DFT results

Cobalt substituting for aluminum (Co(Al)) in AlN (charge -2, spin 1, about C1 symmetry, nucleus: Co with 4 N at 2.06 to 2.14 Å, part of the defect and with the most spin) was studied in r2SCAN on HSE06 geometries (remark: transition-metal guests' couplings missed their lab check; the orbital term is left out, and may be large; in a test radical the isotropic part was over 25% off the all-electron value), where its isotropic HFC a_iso for cobalt-59 equals -102 MHz and its axial hyperfine interaction constant b for Co-59 (A∥ = a + 2b) equals -8.76 MHz.
Cobalt substituting for hafnium (Co(Hf)) in ordered Hf₀.₅Zr₀.₅O₂ (space group Pc, No. 7) (polar orthorhombic phase, Hf and Zr in alternate (001) planes, charge -2, spin 3/2, about C1 symmetry, nucleus: Co with 6 O at 2.08 to 2.28 Å, part of the defect and with the most spin) was studied in DD-PBE0 on HSE06 geometries (remark: transition-metal guests' couplings missed their lab check; the orbital term is left out, and may be large), where its isotropic HFC a_iso for cobalt-59 equals -163 MHz and its axial hyperfine interaction constant b for Co-59 (A∥ = a + 2b) equals -9.61 MHz.